DFT results

[GGA-PBEsol] BaCu2Si (space group P6_3/mmc): formation energy = -0.29 eV/atom
[HSE] HfZr2Co3Zn3In3 (space group Imm2), +1.5% biaxial strain in the (001) plane, other dimensions held: energy relative to the unstrained cell = 6.176 meV/atom, mean in-plane stress, positive in tension = 3.958 GPa
[r2SCAN+D3(BJ)-ATM] KRhTe2 (space group P-3m1): formation energy = -0.76 eV/atom
[r²SCAN] F6NiPb (space group R-3): largest spin moment on one atom = 1.745 μB
[PET-OMAD-S (machine-learned potential)] CdHg3Te5Zn (space group R3m): volume = 33.2 Å³/atom
[GGA-PBEsol] Cu2InSb (space group R-3m): bulk modulus = 74 GPa
[r²SCAN] K2Li2SnTe4 (space group Fmm2), +2.4% biaxial strain in the (001) plane: lowest optical phonon at the zone centre (negative if imaginary) = 48.83 cm⁻¹, mean electronic relative permittivity = 5.556, long-wavelength refractive index (mean over directions) = 2.357
[HISS] Au3CaY2 (space group P4/mmm): theoretical band gap = 0.00 eV